Computed values

amorphous Al₂O₃ on single-layer MoS₂, Al atom (bonded to 6 O at 1.83 to 1.97 Å; 5.9 Å into the amorphous Al2O3 from the interface) in a stack / r2SCAN ΔSCF on HSE06+D3(BJ) geometries (remark: atoms' shifts narrowly missed their lab check; one small model of the interface; the frozen core made Al's shifts 12% off in test molecules) / Al 2p core-level shift with respect to the mean binding energy in the a-Al₂O₃ interior: -0.35 eV
OH-terminated amorphous HfO₂ (6.7 OH nm⁻²), reaction O-H* + HfCp2Cl2 → O-Hf(C5H5)Cl2* + CpH (HfCp2Cl2 = dichlorobis(cyclopentadienyl)hafnium) at a full inhibitor layer of acetylacetone (enol) (bound by Hacac + OH* → C5H7O2* + H2O; 3.3 per nm²), 1.19 nm² supercell, gas pressure 10 Pa / transition-state theory on ωB97M-V//r2SCAN+rVV10 (remark: not checked against measurements; from a constrained structure, not a true saddle; one patch of a glass that a learned potential made; with estimated vibrations) / log10 k_fwd (k_fwd in s⁻¹, adsorbed reactant) at 250 °C: -27.4
amorphous InGaZnO₄ with a surface OH density of 6.9 nm⁻², surface O atom (bonded to Ga and In, and to Zn of the adsorbate; 2.2 Å below the adsorbate-free surface's top heavy atom) beside intact adsorbed ZnCl2, areal coverage of 0.86 per square nanometer / r2SCAN+rVV10 (remark: one small patch, and a learned potential made the glass; the surface is metastable, as it has a lower form; a bond of the surface opens) / bond distance R(O–Ga): 1.83 Å / bond distance R(O–In): 2.10 Å / surface–adsorbate O–Zn bond length: 1.93 Å
Gd-doped tetragonal (P42/nmc) Hf₀.₅Zr₀.₅O₂ with Gd on 12.5% of cation sites and compensating vacancies on 3.12% of O sites, ε_xx = ε_yy = -2% referred to the polar phase's (111) plane, this phase's own lowest-energy orientation, one SQS realization, Hf₁₄Zr₁₄Gd₄O₆₂ / r2SCAN+rVV10 (remark: this method missed its lab check; the tetragonal cell is distorted, and is tetragonal only on average; nearer to cubic than to tetragonal) / mean static k value at fixed strain: 27.6 / static relative permittivity perpendicular to the film plane, strain held fixed, 4-fold axis inclined about 55° to the normal: 30.5 / smallest principal component of the clamped static dielectric tensor: 24.6 / middle principal static relative permittivity at fixed strain: 26.9 / highest principal static relative permittivity at constant strain: 31.3
bare (111) face of copper, reaction [C6H4N3]* + Hf(NMe2)4 → NMe2* + [C6H4N3]Hf(NMe2)3* (Hf(NMe2)4 = tetrakis(dimethylamido)hafnium) at a full inhibitor layer of benzotriazole (bound by benzotriazole → C6H4N3* + ½ H2; 4.7 per nm²), less one molecule per cell,, cell footprint 1.48 nm² / rev-vdW-DF2//r2SCAN+rVV10 (remark: not checked against measurements) / energy change of reaction from isolated reactants to adsorbed products: 0.92 eV
amorphous indium gallium oxide with an atomic In:Ga ratio of 3:1, O atom (of those within 4 Å) whose 1s level changes most at an O vacancy (charge +2) / HSE06 on r2SCAN geometries (remark: such values missed their lab check; a learned potential made the glass; some sites include a lasting rearrangement of the glass) / average absolute ¹⁷O quadrupole coupling constant C_Q for 16 sites: 3.86 MHz / ¹⁷O NMR quadrupolar coupling magnitude abs(C_Q), lowest of 16 sites: 1.97 MHz / greatest magnitude of C_Q = e²qQ/h for ¹⁷O among 16 sites: 6.25 MHz / site-to-site variation in the absolute ¹⁷O quadrupole coupling constant C_Q (1σ, 16 sites): 1.44 MHz / unsigned ¹⁷O QCC (C_Q), avg. of the 5 O(2 In, 1 Ga) sites: 5.01 MHz / unsigned ¹⁷O QCC (C_Q), avg. of the 4 O(3 In, 1 Ga) sites: 2.46 MHz
gaseous Zr(SiMe3)Cl3⁻, doublet, anion of: trichloro(trimethylsilyl)zirconium / ωB97X-D3(BJ) / zero-point vibrational energy: 3.102 eV
Ni in place of one Ta atom 4.2 Å below the Si-terminated TaSi2(10-12) surface / RPBE on rescaled rev-vdW-DF2 geometries (remark: the same calculation in rev-vdW-DF2 missed its lab check on pure metals) / Ni-for-Ta replacement energy (reference states: ferromagnetic solid for Ni, elemental solid for Ta): 2.27 eV
N dopant at the O site of amorphous In-Ga-O with cation ratio In:Ga = 2:1, O site originally coordinated by four In atoms at 2.12, 2.15, 2.24 and 2.26 Å / DFT (r2SCAN) (remark: a learned potential made the glass; not checked against measurements, and a related check on crystals missed; one site in one model) / transition level (−/+) above E_v: 1.16 eV
surface step AlH₂(N(CH₃)₂)* → AlH(N(CH₃)₂)* + H* on the Mo(110) surface / r2SCAN+rVV10//rev-vdW-DF2 (remark: this method puts whole depositions too far uphill; a bond is so stretched that an adsorbate may be little more than its pieces) / surface reaction energy ΔE, each adsorbate in its own cell: -0.19 eV
otherwise adsorbate-free Si(001)-(2×1) slab containing rebonded SB steps, reaction Cl* + H* → HCl(g) (recombinative desorption) at two neighbouring rebonded atoms at a step's foot (Si-Cl and Si-H), cell cross-section 4.73 nm² parallel to the surface / r2SCAN+rVV10 (remark: this method missed its lab check on barriers; a structure isn't fully relaxed; no saddle was found; other bonds change too; the steps were kept buckled, though a level form with spins is lower in some methods) / energy barrier: 3.14 eV
bare W(110), F atom (bonded to 2 W of the surface) of the adsorbed product of the step MoF6 → MoF5* + F*, coverage 0.88 per nm² / r2SCAN+rVV10 (remark: the product may have lower forms) / shortest F–W bond length to the surface: 2.09 Å / distance from F to the farthest surface W atom bonded to it: 2.13 Å / perpendicular height above the outermost heavy atom of the adsorbate-free substrate: 1.6 Å
a-Al₂O₃ with F coverage of 7.2 nm⁻², surface Al atom (bonded to 3 O and F, and to Cl of the adsorbate; 3.0 Å below the adsorbate-free surface's top heavy atom) beside reacted HfCl4 (split into Cl3Hf (on F and O) and Cl (on Al)), areal coverage of 0.90 per square nanometer / PBEsol ΔSCF on r2SCAN+rVV10 geometries (remark: its lab check passed, but had no case like this; one small patch, and a learned potential made the glass; the surface is metastable, as it has a lower form; other products may be lower) / Al 2p3/2 binding energy shift relative to the substrate peak: -0.16 eV
wurtzite AlN (space group P63mc), C on N's site, net spin 1 μB at charge 0 and 0 μB at charge -1 / hybrid DFT (HSE06) (remark: this level is far from its measurements; such values missed their lab check) / relaxation energy in charge state 0, from the equilibrium geometry of charge state -1: 0.74 eV / Huang–Rhys factor S for relaxation in charge state 0 from the geometry of charge state -1: 11 / effective vibrational energy ħΩ of the charge 0 state along the 0/-1 configuration coordinate: 60 meV / relaxation energy in charge state -1, from the equilibrium geometry of charge state 0: 0.82 eV / Huang–Rhys factor S for relaxation in charge state -1 from the geometry of charge state 0: 11 / effective vibrational energy ħΩ of the charge -1 state along the 0/-1 configuration coordinate: 65 meV
gaseous allyl⁺, singlet, cation of: allyl radical / ωB97X-D3(BJ) / internuclear distance of the C–H bond: 1.088 Å / C–C bond distance: 1.376 Å
gas-phase dissociative electron attachment e⁻ + AlMe(SiH3) → Al(SiH3)⁻ + CH3 / B2GP-PLYP-D3(BJ)//ωB97X-D3(BJ) (remark: not checked against measurements) / minimum energy thermochemically required for the reaction at 0 K: 1.43 eV
rutile GeO2 (space group P42/mnm), Y on Ge's site, charge -1, no free-carrier scattering, averaged over directions / r2SCAN + T-matrix and Boltzmann transport (remark: this method missed its lab check on dopants that give free carriers; the defect's scattering is probably a little low; rough, as an atom is too loosely held to be harmonic) / lattice thermal conductivity at 300 K for a defect concentration of 1 × 10¹⁷ cm⁻³: 53.5 W/m-K / 300 K lattice thermal conductivity at a defect density of 1E18 cm-3: 53.3 W/m-K / κ_ph (T = 300 K, n_def = 1 × 10¹⁹ cm⁻³): 51.3 W/m-K / lattice contribution to the thermal conductivity at 300 K with 1 × 10²⁰ defects per cm³: 40.3 W/m-K / lattice thermal conductivity at 300 K for a defect concentration of 1 × 10²¹ cm⁻³: 18.7 W/m-K
hydrolysis of the Si–C bond in Si(OH)₃-CH₂SiH₃ (a cluster model of SiC or SiCO) by water in aqueous solution, neat H₂O, direct path not via an adduct, 2 added explicit H₂O / ωB97M-V/SMD//B3LYP-D4 (remark: this method missed its lab check) / gas-phase electronic contribution to the activation free energy at 25 °C: 140.4 kJ/mol / continuum solvation contribution to ΔG‡ at 25 °C: -0.4 kJ/mol / zero-point vibrational energy (ZPVE) contribution to the Gibbs energy of activation at 25 °C: 3.8 kJ/mol / thermal enthalpy contribution to the Gibbs free energy of activation at 25 °C: -6.3 kJ/mol / ΔG‡ − ΔH‡ at 25 °C (entropic term, −TΔS‡): 53.9 kJ/mol
Al(110) slab, initially bare, with N surface coverage of 6.7 atoms per square nanometre, simulation cell with a 0.90 nm² cross-section parallel to the surface / r2SCAN+rVV10 (remark: a rebuilt layer, which a real surface needn't reach) / N_broken (back bonds, per cell): 11
carbon–krypton neutral-atom pair in isolation, lowest state found, E(AB) − E(A) − E(B) / scalar-relativistic r2SCAN (remark: not checked against measurements) / pair interaction energy at an interatomic distance of 0.4 Å: 910.0 eV / pair interaction energy at an interatomic distance of 0.45 Å: 658.6 eV / pair interaction energy at an interatomic distance of 0.5 Å: 488.8 eV / pair interaction energy at an interatomic distance of 0.6 Å: 288.1 eV / pair interaction energy at an interatomic distance of 0.7 Å: 180.5 eV / pair interaction energy at an interatomic distance of 0.8 Å: 114.3 eV
fluorite-type CoSi2 (space group Fm-3m), H migration by the interstitial mechanism, path: the lowest for long-range travel / RPBE (remark: not checked against measurements) / minimum eigenvalue of ΔP_ij = P_ij(saddle) − ⟨P_ij(ground state)⟩, averaged over orientations, P being the elastic dipole tensor (positive for expansion): -4.5 eV / middle principal value of the elastic dipole difference between the transition state and the orientational average of the ground state, positive for expansion: 1.5 eV / maximum eigenvalue of the elastic dipole difference P_saddle − ⟨P_gs⟩, with ⟨ ⟩ the average over orientations (positive = expansive): 7.1 eV
H-containing amorphous SiOCN (11 at.% H, simulated as Si₄₀O₄₀N₁₈C₁₀H₁₄), reaction Si-N + H2 → Si-H + H-N of one molecule with one Si-N bond, for one 1.73 Å Si–N bond chosen for a low-energy transition state, attacked Si bonded to 2 O, 1 N and 1 C, leaving N bonded to 3 Si at 107° and 135° to that bond / r2SCAN on r2SCAN+rVV10 geometries (remark: barely checked against measurements; the glass is a bond-switching model; probably about 0.2 eV too low, to judge by coupled cluster on molecules; the highest of 2 saddles; the attacked bond doesn't fully break) / ΔE‡ (relative to the separated gas molecule and glass): 2.13 eV / ΔE‡ relative to the molecule's lowest minimum beside the bond: 2.16 eV
gas-phase dissociation ZrEtCl3⁺ → ZrEtCl2⁺ + Cl / ωB97M-V//ωB97X-D3(BJ) (remark: not checked against measurements) / E_diss at 0 K: 2.87 eV
NaCl (space group Fm3̄m), decohesion between adjacent (110) planes, separated between two adjacent mixed Na–Cl layers, originally 1.98 Å apart / DFT (r2SCAN) / broken-bond density: 18.1 per nm² / longitudinal elastic constant normal to the plane: 50 GPa